First-principles data

With PET-MAD, harmonic, on a structure that the potential relaxed and DFT didn't, we obtain for Sr2Mg3O5 (Cmcm) a frequency of the softest zone-centre optic mode with a machine-learning interatomic potential (negative when imaginary) of 13 cm⁻¹, an ω_max(Γ) (MLIP, no LO-TO splitting) of 699 cm⁻¹, a MLIP-predicted frequency of the softest cell-doubling mode (negative for an unstable mode) of 6 cm⁻¹, an imaginary soft-mode frequency from an ML potential (most negative value, 0 if none) of 0 cm⁻¹, a phonon ω_max (MLIP) of 699 cm⁻¹ and an average phonon frequency from a machine-learning interatomic potential of 336 cm⁻¹.
Calculations on Sr4CoN3 (I4/mmm) with PET-OMat, harmonic, on a structure that the potential relaxed and DFT didn't yield a frequency of the softest zone-centre optic mode with a machine-learning interatomic potential (negative when imaginary) of 52 cm⁻¹, an ω_max(Γ) (MLIP, no LO-TO splitting) of 714 cm⁻¹, a MLIP-predicted frequency of the softest cell-doubling mode (negative for an unstable mode) of 16 cm⁻¹, an imaginary soft-mode frequency from an ML potential (most negative value, 0 if none) of 0 cm⁻¹, a phonon ω_max (MLIP) of 724 cm⁻¹ and an average phonon frequency from a machine-learning interatomic potential of 214 cm⁻¹.
With PET-MAD, harmonic, on a structure that the potential relaxed and DFT didn't, we obtain for Sc2MoN (P4/nmm) a frequency of the softest zone-centre optic mode with a machine-learning interatomic potential (negative when imaginary) of 10 cm⁻¹, an ω_max(Γ) (MLIP, no LO-TO splitting) of 626 cm⁻¹, a MLIP-predicted frequency of the softest cell-doubling mode (negative for an unstable mode) of 5 cm⁻¹, an imaginary soft-mode frequency from an ML potential (most negative value, 0 if none) of 0 cm⁻¹, a phonon ω_max (MLIP) of 641 cm⁻¹ and an average phonon frequency from a machine-learning interatomic potential of 282 cm⁻¹.
With PET-OMat, harmonic, on a structure that the potential relaxed and DFT didn't, we obtain for AuRuF7 (P21/c) a frequency of the softest zone-centre optic mode with a machine-learning interatomic potential (negative when imaginary) of 13 cm⁻¹, an ω_max(Γ) (MLIP, no LO-TO splitting) of 678 cm⁻¹, a MLIP-predicted frequency of the softest cell-doubling mode (negative for an unstable mode) of 8 cm⁻¹ and a phonon ω_max (MLIP) of 678 cm⁻¹.
Calculations on Ca4AuSb3 (I-42d) with PET-MAD, harmonic, on a structure that the potential relaxed and DFT didn't yield a frequency of the softest zone-centre optic mode with a machine-learning interatomic potential (negative when imaginary) of -14 cm⁻¹, an ω_max(Γ) (MLIP, no LO-TO splitting) of 244 cm⁻¹, a MLIP-predicted frequency of the softest cell-doubling mode (negative for an unstable mode) of -5 cm⁻¹, an imaginary soft-mode frequency from an ML potential (most negative value, 0 if none) of -14 cm⁻¹ and a phonon ω_max (MLIP) of 244 cm⁻¹.
With PET-OMat, harmonic, on a structure that the potential relaxed and DFT didn't, we obtain for BaVC (P4/nmm) a frequency of the softest zone-centre optic mode with a machine-learning interatomic potential (negative when imaginary) of 4 cm⁻¹, an ω_max(Γ) (MLIP, no LO-TO splitting) of 702 cm⁻¹, a MLIP-predicted frequency of the softest cell-doubling mode (negative for an unstable mode) of 2 cm⁻¹, an imaginary soft-mode frequency from an ML potential (most negative value, 0 if none) of 0 cm⁻¹, a phonon ω_max (MLIP) of 756 cm⁻¹ and an average phonon frequency from a machine-learning interatomic potential of 304 cm⁻¹.
With PET-MAD, harmonic, on a structure that the potential relaxed and DFT didn't, we obtain for SrGa2Sn3 (Pmc21) a frequency of the softest zone-centre optic mode with a machine-learning interatomic potential (negative when imaginary) of 39 cm⁻¹, an ω_max(Γ) (MLIP, no LO-TO splitting) of 218 cm⁻¹, a MLIP-predicted frequency of the softest cell-doubling mode (negative for an unstable mode) of 23 cm⁻¹, an imaginary soft-mode frequency from an ML potential (most negative value, 0 if none) of 0 cm⁻¹, a phonon ω_max (MLIP) of 218 cm⁻¹ and an average phonon frequency from a machine-learning interatomic potential of 124 cm⁻¹.
Calculations on AlSiNSeF2 (Cc) with PET-MAD, harmonic, on a structure that the potential relaxed and DFT didn't yield a frequency of the softest zone-centre optic mode with a machine-learning interatomic potential (negative when imaginary) of 33 cm⁻¹, an ω_max(Γ) (MLIP, no LO-TO splitting) of 978 cm⁻¹, a MLIP-predicted frequency of the softest cell-doubling mode (negative for an unstable mode) of 9 cm⁻¹, an imaginary soft-mode frequency from an ML potential (most negative value, 0 if none) of 0 cm⁻¹, an average phonon frequency from a machine-learning interatomic potential of 392 cm⁻¹ and an upper-to-lower edge frequency ratio of the lowest phonon band gap (machine-learning potential, 1 if no gap) of 1.26.
With PET-OMat, harmonic, on a structure that the potential relaxed and DFT didn't, we obtain for MnAu6Zn (C2/m) a frequency of the softest zone-centre optic mode with a machine-learning interatomic potential (negative when imaginary) of 26 cm⁻¹, an ω_max(Γ) (MLIP, no LO-TO splitting) of 161 cm⁻¹, a MLIP-predicted frequency of the softest cell-doubling mode (negative for an unstable mode) of 13 cm⁻¹, an imaginary soft-mode frequency from an ML potential (most negative value, 0 if none) of 0 cm⁻¹, a phonon ω_max (MLIP) of 169 cm⁻¹ and an average phonon frequency from a machine-learning interatomic potential of 92 cm⁻¹.
With PET-MAD, harmonic, on a structure that the potential relaxed and DFT didn't, we obtain for MgGe2Bi2 (Pm) a frequency of the softest zone-centre optic mode with a machine-learning interatomic potential (negative when imaginary) of -15 cm⁻¹, an ω_max(Γ) (MLIP, no LO-TO splitting) of 320 cm⁻¹, a MLIP-predicted frequency of the softest cell-doubling mode (negative for an unstable mode) of -15 cm⁻¹, an imaginary soft-mode frequency from an ML potential (most negative value, 0 if none) of -15 cm⁻¹ and a phonon ω_max (MLIP) of 336 cm⁻¹.
Calculations on InRhTiO5 (P21/c) with PET-MAD, harmonic, on a structure that the potential relaxed and DFT didn't yield a frequency of the softest zone-centre optic mode with a machine-learning interatomic potential (negative when imaginary) of 61 cm⁻¹, an ω_max(Γ) (MLIP, no LO-TO splitting) of 907 cm⁻¹, a MLIP-predicted frequency of the softest cell-doubling mode (negative for an unstable mode) of 38 cm⁻¹, an imaginary soft-mode frequency from an ML potential (most negative value, 0 if none) of 0 cm⁻¹, a phonon ω_max (MLIP) of 931 cm⁻¹ and an average phonon frequency from a machine-learning interatomic potential of 366 cm⁻¹.
Calculations on Cr6C (C2/m) with PET-OMat, harmonic, on a structure that the potential relaxed and DFT didn't yield a frequency of the softest zone-centre optic mode with a machine-learning interatomic potential (negative when imaginary) of 20 cm⁻¹, an ω_max(Γ) (MLIP, no LO-TO splitting) of 710 cm⁻¹, a MLIP-predicted frequency of the softest cell-doubling mode (negative for an unstable mode) of 10 cm⁻¹, an imaginary soft-mode frequency from an ML potential (most negative value, 0 if none) of 0 cm⁻¹, a phonon ω_max (MLIP) of 736 cm⁻¹ and an average phonon frequency from a machine-learning interatomic potential of 296 cm⁻¹.